Relaxed structures from a DFT study of an As dangling bond (backed by one As, one Ga and one In) near the interface of Al2O3 on As-terminated In0.5Ga0.5As(001)

They can include metastable forms and reference structures, such as a clean host or a free molecule. Learned potentials proposed many of the starting structures, and made any amorphous part.

A reaction's end (Al58As56Ga24H5In24O81, charge -1), relaxed in r2SCAN:
248
Lattice="11.849 0 0 0 11.7451 0 -0.5169 -0.4714 31.2563" pbc="T T T"
As 0.902 0.708 0.202
As 7.969 2.063 0.236
As 4.134 4.701 0.212
As 8.109 7.743 0.235
As 10.62 4.8 0.398
H 5.24 5.72 0.437
As 0.643 6.472 0.502
As 3.436 9.321 0.63
As 9.594 9.694 0.628
In 5.765 8.706 1.549
In 11.781 2.722 1.557
Ga 2.618 11.44 1.593
Ga 8.512 -0.009 1.734
In 5.711 2.909 1.667
Ga 8.98 5.917 1.843
Ga 2.603 5.688 1.9
In 11.671 8.585 1.881
As 4.084 1.276 2.992
As 10.067 1.358 3.109
As 7.364 4.391 3.098
As 4.162 7.165 3.177
As 7.237 10.154 3.193
As 1.396 4.084 3.287
As 1.37 10.107 3.299
As 10.106 7.26 3.502
Ga 8.665 2.804 4.564
In 5.629 11.635 4.627
Ga 2.825 2.69 4.663
In 5.687 5.683 4.683
Ga 2.782 8.61 4.668
In 11.561 11.586 4.669
In 11.69 5.611 4.763
Ga 8.622 8.722 4.758
As 1.398 1.262 6.114
As 7.295 1.332 6.062
As 9.995 4.195 6.143
As 7.257 7.195 6.148
As 4.101 10.12 6.128
As 4.142 4.166 6.151
As 1.425 7.152 6.15
As 10.009 10.145 6.193
In 5.735 2.732 7.639
In 11.644 2.739 7.585
Ga 2.761 5.663 7.587
Ga 8.641 5.713 7.587
In 11.635 8.617 7.608
In 5.684 8.663 7.636
Ga 2.732 11.548 7.611
Ga 8.636 11.623 7.589
As 10.029 1.291 9.049
As 1.373 4.231 9.047
As 4.095 7.136 9.049
As 4.111 1.26 9.079
As 7.297 4.256 9.079
As 10.01 7.157 9.064
As 1.377 10.089 9.08
As 7.299 10.146 9.065
Ga 2.738 2.759 10.506
Ga 8.687 2.777 10.502
In 11.59 5.661 10.536
Ga 2.73 8.576 10.527
Ga 8.652 8.66 10.529
In 11.618 11.568 10.537
In 5.662 5.693 10.565
In 5.715 11.567 10.592
As 1.355 1.336 11.968
As 7.328 1.36 11.988
As 4.077 4.19 12.022
As 10.037 4.162 12.023
As 1.332 7.127 11.986
As 7.259 7.193 11.981
As 4.138 10.005 11.971
As 10.039 10.102 12.004
Ga 2.757 11.542 13.296
Ga 8.721 -0.086 13.436
Ga 8.603 5.663 13.373
In 5.74 2.789 13.525
Ga 2.639 5.62 13.466
In 11.62 8.608 13.493
In -0.203 2.74 13.582
In 5.703 8.598 13.589
As 4.103 1.197 14.781
As 9.923 7.091 14.828
As 1.39 10.2 14.8
As 3.97 7.063 14.921
As 7.357 10.238 14.865
As 7.266 4.351 14.99
As 10.075 1.258 15.066
As 1.346 4.214 15.107
Ga 8.719 8.723 16.266
Ga 2.799 8.801 16.27
In 5.582 -0.245 16.391
Ga 2.737 2.491 16.389
Ga 8.711 2.887 16.388
In 5.52 5.677 16.548
In 11.426 5.692 16.463
In -0.137 11.481 16.581
As 0.664 7.908 17.476
As 6.564 7.923 17.527
H 8.388 0.283 17.729
As 7.296 1.342 17.733
As 4.512 3.511 17.726
As 2.057 0.565 17.768
As 10.565 9.434 17.859
As 4.629 9.535 17.857
As 9.857 4.34 18.069
H 0.974 7.649 18.937
Al 3.005 4.026 19.435
O 9.705 -0.122 19.785
O 1.429 4.78 19.792
O -0.004 2.188 19.904
Al -0.263 4.032 19.909
O 7.065 5.94 19.89
Al 7.042 7.857 19.923
Al 1.512 1.204 20.027
Al 8.906 5.758 20.039
H 10.67 5.615 20.149
O 7.017 9.664 20.146
Al 7.471 1.813 20.156
O 4.606 0.386 20.305
Al 10.422 1.278 20.421
O 8.851 7.593 20.45
O 9.1 2.483 20.52
O 3.89 5.222 20.531
Al 8.415 10.723 20.462
O 2.773 2.538 20.555
Al 5.72 10.872 20.637
Al 4.499 2.002 20.737
O 6.106 2.838 20.711
Al 5.581 5.764 20.835
O 7.214 0.219 20.94
Al 2.21 5.913 21.067
O 5.548 7.538 21.085
O 1.058 0.014 21.229
O 2.708 7.601 21.408
O 8.78 4.98 21.688
O 0.49 6.449 21.672
Al 9.877 8.338 21.742
O 11.252 3.787 21.784
O -0.254 8.951 21.823
O 9.192 10.006 21.91
Al 4.243 8.347 21.996
O 4.82 10.072 22.014
Al 9.324 3.356 22.125
O 10.475 1.067 22.251
Al 0.689 10.483 22.308
O 6.246 5.145 22.409
Al 1.145 7.942 22.383
O 4.424 2.674 22.492
Al 6.194 3.344 22.475
O 2.093 4.847 22.545
O 7.801 2.542 22.688
Al 0.274 5.055 22.683
Al 2.797 3.299 22.855
Al 7.91 5.937 22.919
O 9.285 7.217 23.031
O 1.968 9.509 23.015
Al 9.83 11.266 22.968
Al 11.442 2.175 23.306
O 1.329 2.509 23.365
Al 4.856 11.007 23.583
O 4.138 7.775 23.713
O 11.39 10.871 23.691
O 5.935 0.768 23.771
O 10.054 3.167 23.825
O 8.536 -0.01 24.027
Al 7.525 1.461 24.046
O 3.576 0.55 24.125
O 1.286 7.417 24.1
O 6.1 3.194 24.328
O 7.079 7.082 24.251
O 8.274 4.929 24.412
O -0.306 5.243 24.359
O 6.195 10.024 24.37
Al 4.679 1.96 24.465
Al 2.625 8.656 24.545
O 3.292 3.334 24.671
Al 8.815 7.606 24.716
Al 5.401 7.231 24.805
O 3.821 10.016 24.842
O 9.082 9.267 24.903
O -0.053 1.498 24.966
Al 9.951 4.556 25.027
Al 7.808 10.377 24.975
Al 6.664 4.663 25.12
Al 1.539 2.408 25.247
Al -0.133 -0.208 25.297
O 5.117 5.532 25.308
Al 0.874 6.202 25.319
Al 3.036 -0.275 25.662
O 7.955 1.705 25.806
O 1.339 10.764 25.85
Al 3.628 4.65 25.854
O 9.685 6.666 25.929
O 2.503 5.937 25.958
Al 5.37 9.903 25.994
O 2.478 1.309 26.302
O 4.984 1.957 26.288
O 1.028 3.676 26.304
O 5.351 8.142 26.336
O 2.291 8.488 26.314
O 10.37 0.091 26.454
O 9.877 3.559 26.507
Al 9.609 1.75 26.564
O 7.103 10.347 26.606
Al 6.603 2.342 26.765
O 6.819 4.111 26.768
O 0.351 6.758 26.924
O 4.407 11.115 26.902
Al 10.594 7.523 27.223
O 11.158 9.232 27.238
Al 1.146 9.573 27.298
O 3.562 3.864 27.481
Al 2.188 7.027 27.481
Al 3.54 2.037 27.551
Al 10.66 10.831 27.924
Al 1.129 3.651 28.028
Al 5.228 7.645 28.058
Al 7.733 10.017 28.226
Al 9.718 3.728 28.341
O 3.86 6.545 28.263
O 8.454 8.44 28.271
O 0.507 11.12 28.333
O 9.428 1.941 28.359
O 6.944 2.026 28.43
Al 6.771 4.861 28.36
O 6.606 6.598 28.426
O 1.793 8.474 28.646
O 1.892 2.127 28.65
O -0.464 4.108 28.737
O 1.716 5.297 28.728
O 9.096 11.104 28.691
Al 4.786 11.217 28.662
O 8.476 4.931 28.785
O 10.369 6.755 28.83
O 4.723 9.171 28.816
O 4.497 1.34 28.915
Al 3.64 4.906 28.996
O 6.591 11.157 29.03
Al 8.463 6.864 29.086
Al 8.055 0.803 29.183
O 3.008 11.056 29.224
Al 1.57 0.449 29.346
O 5.46 4.106 29.252
Al -0.044 5.75 29.348
Al 3.068 9.291 29.589
Al 5.716 2.356 29.701
H 9.509 9.432 30.457

A reaction's end (Al58As56Ga24H5In24O81, charge -1), relaxed in r2SCAN:
248
Lattice="11.849 0 0 0 11.7451 0 -0.5169 -0.4714 31.2563" pbc="T T T"
As 0.949 0.746 0.219
As 7.951 2.079 0.223
As 4.151 4.708 0.193
As 8.127 7.739 0.25
As 10.655 4.827 0.391
H 5.257 5.733 0.395
As 0.676 6.497 0.48
As 3.485 9.36 0.632
As 9.611 9.699 0.635
In 11.813 2.756 1.568
In 5.802 8.718 1.565
Ga 2.661 11.47 1.607
Ga 8.534 0.006 1.741
In 5.73 2.94 1.682
Ga 2.632 5.711 1.892
Ga 9.015 5.934 1.853
In 11.701 8.602 1.884
As 4.117 1.303 3.016
As 10.093 1.383 3.111
As 7.396 4.415 3.111
As 4.191 7.184 3.183
As 7.266 10.175 3.21
As 1.429 4.117 3.298
As 1.402 10.13 3.303
As 10.143 7.279 3.512
Ga 8.698 2.829 4.583
Ga 2.857 2.722 4.683
In 5.723 5.713 4.7
Ga 2.815 8.636 4.681
In 11.595 11.615 4.678
In 5.666 11.661 4.65
In 11.729 5.642 4.786
Ga 8.662 8.747 4.774
As 1.43 1.292 6.132
As 7.331 1.362 6.086
As 4.134 10.147 6.148
As 4.178 4.197 6.172
As 10.031 4.225 6.164
As 1.462 7.185 6.175
As 7.293 7.227 6.168
As 10.047 10.175 6.211
Ga 8.675 -0.091 7.614
In 11.683 2.773 7.614
Ga 2.802 5.698 7.616
Ga 8.681 5.749 7.614
In 11.674 8.653 7.639
Ga 2.767 11.58 7.637
In 5.772 2.765 7.666
In 5.722 8.697 7.663
As 4.148 1.294 9.11
As 10.066 1.325 9.077
As 1.413 4.268 9.078
As 7.335 4.292 9.107
As 4.136 7.17 9.082
As 10.046 7.197 9.098
As 1.415 10.126 9.115
As 7.336 10.183 9.096
Ga 2.781 2.798 10.544
Ga 8.728 2.816 10.534
In 5.754 -0.142 10.632
In 11.657 -0.135 10.575
In 5.71 5.735 10.603
In 11.631 5.702 10.571
Ga 2.769 8.609 10.565
Ga 8.693 8.708 10.575
As 1.386 1.387 12.006
As 7.369 1.407 12.029
As 1.366 7.167 12.026
As 7.309 7.23 12.026
As 4.178 10.04 12.009
As 4.127 4.231 12.063
As 10.077 4.199 12.06
As 10.075 10.161 12.054
Ga 2.778 -0.17 13.325
Ga 8.668 5.711 13.425
Ga 8.761 -0.017 13.501
Ga 2.681 5.656 13.507
In -0.196 8.655 13.541
In -0.164 2.795 13.637
In 5.795 2.836 13.579
In 5.741 8.629 13.634
As 4.134 1.239 14.797
As 1.431 10.234 14.834
As 9.985 7.122 14.889
As 7.415 10.268 14.901
As 3.993 7.109 14.955
As 7.317 4.419 15.064
As 10.129 1.336 15.165
As 1.376 4.269 15.164
Ga 2.695 8.74 16.349
Ga 8.812 8.778 16.317
In 5.607 -0.223 16.385
Ga 2.767 2.529 16.406
Ga 8.728 2.966 16.492
In 5.516 5.72 16.596
In -0.184 5.974 16.561
In -0.09 11.474 16.632
As 6.577 7.979 17.503
H 8.416 0.334 17.714
As 7.315 1.376 17.74
As 2.111 0.598 17.791
As 4.537 3.503 17.776
As 0.915 7.925 17.895
As 10.692 9.408 17.919
As 4.636 9.587 17.858
As 9.98 4.582 18.21
Al 2.964 3.976 19.43
O 9.571 -0.222 19.734
Al -0.21 3.765 19.842
O 1.365 4.674 19.76
O 6.779 5.848 19.767
H 10.755 7.647 19.755
Al 8.529 5.694 19.938
Al 6.847 7.857 19.901
O -0.022 1.976 19.963
Al 1.561 1.076 20.083
Al 7.464 1.744 20.16
H 11.091 7.155 20.23
O 6.904 9.632 20.17
O 4.49 0.389 20.302
Al 10.385 1.059 20.486
O 9.125 2.346 20.511
O 3.781 5.181 20.548
O 8.582 7.461 20.468
Al 8.304 10.67 20.5
Al 5.587 10.837 20.567
Al 4.502 2.011 20.711
O 2.722 2.527 20.677
O 6.115 2.814 20.692
O 7.1 0.178 20.931
Al 5.432 5.751 20.872
Al 2.103 5.877 21.027
O 5.419 7.519 21.084
O 1.153 -0.092 21.3
O 2.623 7.537 21.441
O 11.126 3.89 21.58
O 8.703 4.954 21.569
Al 9.856 8.223 21.583
O 0.394 6.404 21.654
O 9.134 9.857 21.841
O -0.3 8.924 21.901
Al 9.33 3.337 21.999
Al 4.128 8.342 22.009
O 4.72 10.059 21.995
O 10.497 0.744 22.264
Al 6.188 3.344 22.443
O 6.227 5.15 22.4
Al 1.081 7.874 22.428
Al 0.672 10.421 22.38
O 4.426 2.67 22.476
O 1.991 4.768 22.488
O 7.8 2.562 22.645
Al 0.196 4.974 22.633
Al 2.708 3.19 22.673
Al 7.93 5.931 22.876
O 9.336 7.152 22.958
O 1.949 9.42 23.06
Al 9.754 10.833 23.185
Al 11.41 1.842 23.328
O 1.237 2.432 23.292
Al 4.803 10.992 23.555
O 5.9 0.753 23.748
O 10.104 3.007 23.663
O 4.118 7.742 23.72
O 11.425 10.769 23.822
O 8.486 0.013 23.982
Al 7.49 1.471 23.992
O 3.539 0.531 24.097
O 1.247 7.314 24.126
O 7.118 7.093 24.193
O 6.114 3.169 24.299
O -0.391 5.17 24.32
O 6.146 10.008 24.346
Al 4.641 1.962 24.406
O 8.323 4.88 24.356
O 9.084 9.438 24.503
O 3.23 3.311 24.595
Al 8.856 7.714 24.583
Al 2.603 8.579 24.572
Al 5.426 7.211 24.763
O 3.786 9.989 24.846
Al 9.96 4.307 24.879
Al 7.733 10.438 24.929
O -0.031 1.432 25.023
Al 6.693 4.64 25.077
Al 1.542 2.419 25.185
O 5.14 5.505 25.253
Al 0.843 6.06 25.329
Al -0.114 -0.262 25.397
Al 3.034 -0.277 25.655
O 7.92 1.67 25.784
Al 3.628 4.626 25.781
O 2.512 5.918 25.942
O 9.599 6.975 25.941
O 1.371 10.757 25.937
Al 5.335 9.867 25.971
O 4.953 1.98 26.242
O 1.005 3.724 26.22
O 2.466 1.323 26.266
O 5.355 8.108 26.305
O 2.271 8.459 26.335
O 9.871 3.47 26.431
O 10.332 0.041 26.478
Al 9.55 1.675 26.576
O 7.131 10.272 26.572
Al 6.573 2.337 26.732
O 6.839 4.101 26.728
O 0.327 6.704 26.915
O 4.432 11.128 26.868
Al 10.615 7.55 27.226
O 11.169 9.25 27.263
Al 1.162 9.568 27.343
O 3.537 3.866 27.432
Al 3.522 2.047 27.513
Al 2.177 6.995 27.471
Al 1.126 3.669 27.961
Al 5.231 7.631 28.035
Al 10.641 10.825 27.983
Al 7.704 10.03 28.238
Al 9.711 3.716 28.282
Al 6.777 4.851 28.323
O 3.86 6.54 28.25
O 9.398 1.939 28.352
O 6.915 2.029 28.401
O 6.611 6.586 28.408
O 8.409 8.475 28.365
O 0.48 11.136 28.374
O 1.867 2.142 28.602
Al 4.766 11.229 28.631
O 11.371 4.117 28.662
O 8.483 4.917 28.744
O 1.712 5.294 28.696
O 1.788 8.451 28.667
O 9.065 11.12 28.712
O 10.355 6.767 28.821
O 4.723 9.167 28.775
O 4.467 1.348 28.885
Al 3.641 4.897 28.96
O 6.561 11.183 28.993
Al 8.454 6.867 29.081
Al 8.018 0.817 29.186
O 5.446 4.106 29.201
O 2.991 11.045 29.175
Al 1.57 0.471 29.34
Al -0.062 5.747 29.321
Al 3.08 9.282 29.582
Al 5.689 2.362 29.68
H 9.524 9.431 30.463

A reaction's end (Al58As56Ga24H5In24O81, charge -1), relaxed in r2SCAN:
248
Lattice="11.849 0 0 0 11.7451 0 -0.5169 -0.4714 31.2563" pbc="T T T"
As 0.942 0.745 0.222
As 7.94 2.078 0.229
As 4.134 4.705 0.194
As 8.119 7.736 0.255
As 10.646 4.825 0.397
H 5.241 5.729 0.395
As 0.666 6.495 0.489
As 3.469 9.351 0.627
As 9.601 9.699 0.641
In 11.802 2.752 1.573
In 5.789 8.714 1.562
Ga 2.651 11.463 1.61
Ga 8.52 0.005 1.746
In 5.721 2.938 1.687
Ga 2.621 5.705 1.9
Ga 9.007 5.932 1.861
In 11.691 8.602 1.89
As 4.109 1.297 3.021
As 10.082 1.379 3.116
As 7.387 4.412 3.12
As 4.183 7.18 3.186
As 7.252 10.17 3.212
As 1.419 4.111 3.304
As 1.395 10.124 3.313
As 10.136 7.276 3.521
Ga 8.69 2.822 4.593
Ga 2.847 2.715 4.688
In 5.713 5.71 4.707
Ga 2.809 8.626 4.69
In 11.584 11.611 4.684
In 5.657 11.657 4.658
In 11.723 5.636 4.795
Ga 8.648 8.744 4.778
As 1.42 1.285 6.139
As 7.324 1.353 6.098
As 4.169 4.189 6.178
As 10.026 4.216 6.173
As 1.464 7.168 6.189
As 7.283 7.223 6.176
As 4.13 10.136 6.157
As 10.032 10.172 6.216
Ga 8.666 -0.099 7.633
In 11.676 2.763 7.628
Ga 2.8 5.676 7.639
Ga 8.674 5.744 7.617
In 11.665 8.645 7.628
Ga 2.757 11.568 7.64
In 5.762 2.758 7.673
In 5.715 8.689 7.68
As 4.14 1.28 9.113
As 10.059 1.318 9.095
As 1.414 4.237 9.106
As 7.328 4.287 9.107
As 4.133 7.157 9.103
As 10.051 7.187 9.094
As 1.395 10.116 9.11
As 7.331 10.171 9.12
Ga 8.717 2.821 10.541
In 5.735 -0.149 10.646
In 11.651 -0.148 10.59
Ga 2.778 2.753 10.58
In 5.719 5.722 10.624
In 11.628 5.69 10.575
Ga 2.738 8.595 10.56
Ga 8.71 8.694 10.581
As 7.36 1.406 12.026
As 1.35 7.157 12.042
As 7.361 7.199 12.035
As 4.131 10.03 11.999
As 1.389 1.324 12.058
As 4.123 4.215 12.07
As 10.081 4.193 12.07
As 10.087 10.139 12.081
Ga 2.745 11.487 13.422
Ga 8.763 -0.014 13.489
Ga 2.669 5.638 13.51
Ga 8.728 5.712 13.484
In 5.74 8.617 13.54
In -0.16 2.785 13.633
In 5.788 2.824 13.59
In -0.2 8.626 13.591
As 4.098 1.24 14.806
As 7.292 10.322 14.811
As 4.08 7.07 14.888
As 9.977 7.158 15.011
As 1.43 10.111 14.995
As 7.33 4.407 15.071
As 10.135 1.325 15.153
As 1.343 4.284 15.168
Ga 8.582 8.858 16.256
In 5.588 -0.173 16.401
Ga 2.726 2.541 16.397
Ga 2.896 8.632 16.394
Ga 8.737 2.947 16.473
In 5.511 5.682 16.599
In -0.141 5.995 16.692
In -0.159 11.448 16.691
H 11.158 8.494 17.211
As 6.543 7.959 17.522
H 8.434 0.319 17.713
As 7.341 1.37 17.745
As 4.549 3.456 17.745
As 2.072 0.599 17.786
As 10.279 9.535 17.883
As 4.695 9.617 17.894
As 1.777 7.213 18.086
As 10.009 4.549 18.225
H 0.952 8.327 18.698
Al 2.996 3.942 19.418
O 9.575 -0.202 19.769
O 1.375 4.567 19.757
O 6.881 5.887 19.812
Al -0.201 3.724 19.857
Al 6.932 7.837 19.905
O -0.017 1.948 19.983
Al 8.638 5.7 19.961
Al 1.572 1.065 20.093
Al 7.472 1.736 20.17
O 6.945 9.601 20.194
O 4.498 0.363 20.307
O 8.772 7.474 20.406
Al 10.389 1.067 20.519
O 9.128 2.354 20.527
O 3.821 5.165 20.51
Al 8.319 10.667 20.516
Al 5.598 10.806 20.559
Al 4.51 1.976 20.747
O 2.749 2.501 20.68
O 6.112 2.8 20.695
O 7.1 0.164 20.925
Al 5.465 5.747 20.85
Al 2.103 5.922 20.874
O 5.464 7.511 21.081
O 1.152 -0.102 21.306
O 2.644 7.548 21.427
O 0.365 6.43 21.539
O 11.137 3.869 21.597
O 8.739 4.969 21.601
Al 9.859 8.252 21.644
O -0.3 8.915 21.843
O 9.134 9.877 21.88
Al 9.331 3.341 22.02
Al 4.158 8.321 21.999
O 4.732 10.042 21.993
O 10.503 0.753 22.292
Al 6.187 3.345 22.446
O 2.002 4.825 22.414
O 6.239 5.145 22.393
Al 1.091 7.862 22.375
Al 0.654 10.414 22.378
O 4.427 2.681 22.488
O 7.796 2.564 22.647
Al 2.71 3.249 22.646
Al 0.215 5.024 22.576
Al 7.926 5.922 22.902
O 9.299 7.176 22.982
O 1.927 9.414 23.049
Al 9.745 10.871 23.208
Al 11.428 1.886 23.311
O 1.248 2.484 23.274
Al 4.794 10.992 23.548
O 5.889 0.76 23.741
O 10.091 3.002 23.681
O 4.116 7.739 23.715
O 11.41 10.735 23.826
O 8.47 0.03 24.002
Al 7.473 1.489 24.006
O 3.53 0.534 24.091
O 1.243 7.292 24.075
O 7.1 7.081 24.216
O 6.12 3.169 24.306
O -0.391 5.179 24.278
O 6.133 10.016 24.349
Al 4.628 1.969 24.4
O 8.321 4.878 24.371
Al 2.59 8.574 24.546
O 9.062 9.447 24.535
O 3.227 3.33 24.589
Al 8.822 7.726 24.613
Al 5.407 7.204 24.774
O 3.77 9.989 24.837
Al 9.97 4.316 24.877
Al 7.714 10.451 24.941
O 0.003 1.424 24.981
Al 6.691 4.642 25.091
Al 1.552 2.431 25.165
O 5.133 5.5 25.262
Al 0.837 6.061 25.299
Al -0.114 -0.255 25.382
Al 3.023 -0.272 25.648
O 7.902 1.676 25.799
Al 3.62 4.63 25.785
O 2.501 5.92 25.929
O 1.363 10.766 25.938
O 9.578 6.969 25.953
Al 5.315 9.868 25.969
O 4.939 1.988 26.24
O 0.99 3.723 26.208
O 2.462 1.332 26.256
O 5.335 8.11 26.307
O 2.241 8.454 26.307
O 9.869 3.477 26.433
O 10.339 0.067 26.47
Al 9.531 1.687 26.583
O 7.106 10.274 26.58
Al 6.555 2.342 26.744
O 6.83 4.105 26.741
O 0.315 6.704 26.884
O 4.414 11.13 26.866
Al 10.613 7.548 27.221
O 11.154 9.254 27.251
Al 1.148 9.569 27.328
O 3.516 3.869 27.435
Al 3.507 2.049 27.511
Al 2.159 6.996 27.453
Al 1.112 3.671 27.95
Al 5.217 7.633 28.037
Al 10.63 10.831 27.97
O 3.844 6.541 28.242
Al 7.688 10.034 28.242
Al 9.7 3.724 28.282
Al 6.764 4.856 28.334
O 6.896 2.034 28.412
O 9.38 1.95 28.356
O 6.598 6.591 28.413
O 8.397 8.481 28.376
O 0.466 11.134 28.373
O 1.849 2.141 28.596
O 1.78 8.454 28.648
Al 4.751 11.23 28.63
O 11.361 4.116 28.664
O 8.473 4.926 28.749
O 1.693 5.3 28.689
O 9.052 11.129 28.697
O 10.355 6.77 28.819
O 4.709 9.17 28.775
O 4.452 1.351 28.885
Al 3.623 4.902 28.96
O 6.547 11.187 28.999
Al 8.448 6.87 29.082
Al 8.003 0.821 29.188
O 5.429 4.111 29.205
O 2.978 11.047 29.177
Al 1.555 0.47 29.336
Al -0.072 5.741 29.333
Al 3.064 9.283 29.575
Al 5.668 2.365 29.687
H 9.509 9.435 30.469

A reaction's end (Al58As56Ga24H5In24O81, charge -1), relaxed in r2SCAN:
248
Lattice="11.849 0 0 0 11.7451 0 -0.5169 -0.4714 31.2563" pbc="T T T"
As 0.944 0.746 0.222
As 7.94 2.075 0.226
As 4.139 4.707 0.195
As 8.122 7.739 0.255
As 10.651 4.829 0.399
H 5.247 5.731 0.391
As 0.672 6.499 0.49
As 3.476 9.355 0.629
As 9.606 9.7 0.639
In 11.809 2.756 1.573
In 5.796 8.717 1.565
Ga 2.656 11.467 1.607
Ga 8.527 0.005 1.746
In 5.726 2.941 1.686
Ga 2.629 5.71 1.901
Ga 9.011 5.936 1.861
In 11.697 8.606 1.89
As 4.115 1.301 3.019
As 10.09 1.382 3.116
As 7.394 4.415 3.118
As 4.19 7.184 3.188
As 7.262 10.172 3.215
As 1.427 4.114 3.305
As 1.402 10.13 3.309
As 10.143 7.28 3.519
Ga 8.697 2.828 4.59
Ga 2.857 2.719 4.689
In 5.723 5.714 4.708
Ga 2.815 8.635 4.689
In 11.595 11.615 4.685
In 5.666 11.662 4.656
In 11.729 5.642 4.793
Ga 8.661 8.746 4.781
As 1.432 1.289 6.141
As 7.333 1.359 6.094
As 4.18 4.194 6.179
As 10.034 4.222 6.171
As 1.466 7.18 6.184
As 7.296 7.223 6.177
As 4.138 10.144 6.155
As 10.049 10.172 6.219
Ga 8.679 -0.095 7.624
In 11.686 2.771 7.623
Ga 2.805 5.691 7.626
Ga 8.685 5.745 7.623
In 11.677 8.65 7.647
Ga 2.772 11.577 7.645
In 5.775 2.763 7.675
In 5.727 8.696 7.672
As 4.155 1.287 9.121
As 10.073 1.32 9.085
As 1.421 4.258 9.091
As 7.342 4.285 9.116
As 4.143 7.165 9.089
As 10.053 7.19 9.108
As 1.423 10.119 9.122
As 7.342 10.178 9.108
Ga 8.734 2.809 10.544
In 5.759 -0.148 10.645
In 11.666 -0.142 10.581
Ga 2.788 2.786 10.561
In 5.717 5.729 10.61
In 11.64 5.696 10.583
Ga 2.778 8.602 10.575
Ga 8.703 8.702 10.586
As 1.397 1.366 12.024
As 7.38 1.395 12.041
As 1.379 7.161 12.037
As 7.316 7.223 12.036
As 4.186 10.031 12.026
As 4.137 4.225 12.074
As 10.088 4.188 12.07
As 10.092 10.151 12.064
Ga 2.784 -0.193 13.355
Ga 8.679 5.705 13.429
Ga 8.779 -0.027 13.512
Ga 2.696 5.654 13.52
In -0.154 2.776 13.646
In 5.802 2.825 13.586
In -0.176 8.65 13.557
In 5.756 8.624 13.651
As 4.142 1.228 14.81
As 9.997 7.118 14.893
As 1.446 10.208 14.881
As 7.445 10.252 14.915
As 4.003 7.11 14.978
As 7.334 4.407 15.064
As 10.151 1.312 15.181
As 1.39 4.257 15.162
Ga 8.847 8.768 16.347
In 5.63 -0.235 16.379
Ga 2.774 2.526 16.415
Ga 2.699 8.707 16.415
Ga 8.74 2.946 16.486
In -0.183 5.944 16.548
In 5.536 5.711 16.594
In -0.089 11.435 16.68
As 6.617 7.963 17.51
H 8.422 0.331 17.728
As 7.32 1.374 17.735
As 2.117 0.604 17.809
As 4.562 3.496 17.769
As 0.894 7.85 17.947
As 4.699 9.581 17.882
As 10.709 9.363 17.994
As 9.999 4.562 18.2
Al 2.993 3.97 19.425
O 9.591 -0.224 19.734
O 1.386 4.66 19.739
Al -0.198 3.771 19.834
O 6.874 5.886 19.82
H 2.197 9.449 19.806
Al 6.926 7.837 19.901
O -0.029 1.983 19.952
Al 8.633 5.702 19.952
Al 1.553 1.101 20.098
H 2.43 10.085 20.12
Al 7.454 1.746 20.151
O 6.949 9.6 20.192
O 4.482 0.368 20.327
O 8.768 7.474 20.4
Al 10.381 1.071 20.485
O 9.113 2.351 20.507
O 3.806 5.183 20.536
Al 8.32 10.674 20.498
Al 5.589 10.803 20.533
Al 4.497 1.988 20.739
O 2.73 2.533 20.682
O 6.103 2.807 20.697
O 7.096 0.168 20.896
Al 5.464 5.75 20.862
Al 2.097 5.876 20.991
O 5.454 7.514 21.08
O 1.121 -0.022 21.354
O 2.635 7.515 21.437
O 11.134 3.878 21.576
O 8.737 4.965 21.593
O 0.36 6.417 21.592
Al 9.855 8.258 21.633
O -0.303 8.924 21.843
O 9.129 9.883 21.867
Al 9.33 3.332 22.003
Al 4.146 8.323 21.995
O 4.729 10.04 21.984
O 10.471 0.761 22.269
Al 6.184 3.341 22.447
O 6.236 5.142 22.4
Al 1.078 7.871 22.38
Al 0.656 10.428 22.368
O 4.42 2.677 22.488
O 1.977 4.79 22.467
O 7.797 2.564 22.646
Al 0.18 5.004 22.607
Al 2.703 3.217 22.675
Al 7.929 5.917 22.898
O 9.295 7.177 22.974
O 1.931 9.42 23.032
Al 9.738 10.88 23.189
Al 11.417 1.857 23.311
O 1.237 2.455 23.289
Al 4.796 10.991 23.538
O 5.89 0.758 23.737
O 10.103 3.01 23.665
O 4.109 7.738 23.712
O 11.405 10.753 23.811
O 8.469 0.03 24.001
Al 7.472 1.488 24.004
O 3.531 0.53 24.09
O 1.234 7.316 24.086
O 7.097 7.073 24.217
O 6.117 3.165 24.305
O 11.446 5.184 24.301
O 6.133 10.014 24.345
Al 4.629 1.961 24.403
O 8.318 4.872 24.369
Al 2.587 8.581 24.546
O 9.062 9.445 24.525
O 3.221 3.316 24.594
Al 8.82 7.725 24.608
Al 5.402 7.201 24.769
O 3.769 9.987 24.831
Al 9.961 4.307 24.88
Al 7.715 10.449 24.937
O -0.027 1.419 24.996
Al 6.683 4.645 25.085
Al 1.533 2.416 25.178
O 5.121 5.497 25.256
Al 0.827 6.082 25.304
Al -0.128 -0.266 25.384
Al 3.021 -0.279 25.644
O 7.902 1.675 25.797
Al 3.609 4.625 25.783
O 2.489 5.915 25.927
O 1.357 10.756 25.927
O 9.576 6.974 25.952
Al 5.315 9.865 25.964
O 4.939 1.98 26.241
O 0.984 3.708 26.219
O 2.457 1.32 26.259
O 5.333 8.107 26.303
O 2.248 8.454 26.31
O 9.864 3.469 26.434
O 10.326 0.05 26.474
Al 9.533 1.677 26.582
O 7.107 10.27 26.576
Al 6.555 2.342 26.741
O 6.824 4.106 26.736
O 0.311 6.71 26.893
O 4.411 11.123 26.863
Al 10.604 7.549 27.226
O 11.154 9.252 27.256
Al 1.148 9.566 27.329
O 3.516 3.865 27.432
Al 3.505 2.044 27.51
Al 2.158 6.994 27.455
Al 1.107 3.665 27.958
Al 5.215 7.63 28.033
Al 10.629 10.827 27.976
O 3.842 6.537 28.238
Al 7.689 10.03 28.239
Al 9.696 3.717 28.283
Al 6.761 4.854 28.331
O 9.381 1.941 28.356
O 6.899 2.034 28.41
O 6.596 6.589 28.412
O 8.398 8.476 28.37
O 0.469 11.133 28.369
O 1.852 2.138 28.599
Al 4.751 11.227 28.626
O 11.357 4.112 28.668
O 8.469 4.92 28.748
O 1.691 5.295 28.691
O 1.78 8.452 28.65
O 9.05 11.123 28.704
O 10.35 6.766 28.822
O 4.709 9.166 28.773
O 4.453 1.348 28.882
Al 3.621 4.898 28.957
O 6.546 11.184 28.994
Al 8.445 6.868 29.083
Al 8.002 0.818 29.187
O 5.427 4.108 29.202
O 2.979 11.045 29.176
Al 1.557 0.467 29.337
Al -0.076 5.738 29.336
Al 3.066 9.281 29.576
Al 5.669 2.363 29.684
H 9.516 9.433 30.467
